Calculations on beta-V2O5 (P21/m) (+2% biaxial strain in the (001) plane, other dimensions held) with vdW-DF-C09 (remark: doubtful) yield a conduction-band effective mass of 1.09 m0. Calculations on trigonal RbAlBiH (P3m1, trigonal) with HSEsol yield a conduction-band effective mass of 0.08 m0. With TASK, we obtain for tetragonal SiS2 (silicon disulfide) (I-42d, tetragonal) (at 6 GPa) a conduction-band effective mass of 0.41 m0. Calculations on monoclinic K4Pt2Te3Se (Cm, monoclinic) with DFT (PBEsol) (remark: doubtful) yield a conduction-band effective mass of 0.39 m0. Calculations on monoclinic Sr2HfSnO6 (C2/m, monoclinic) with r2SCAN meta-GGA yield a conduction-band effective mass of 0.40 m0. Calculations on rhombohedral GdCuSTe (R-3m, rhombohedral) with r2SCAN meta-GGA yield a conduction-band effective mass of 0.46 m0. With sX-LDA, we obtain for rhombohedral BaSiF6 (barium hexafluorosilicate) (R-3, rhombohedral) a conduction-band effective mass of 0.53 m0. Calculations on triclinic Ag2Al2STe3 (P1, triclinic) (P1 ordered phase, 42% dissimilar pairs) with AM05 yield a conduction-band effective mass of 0.14 m0.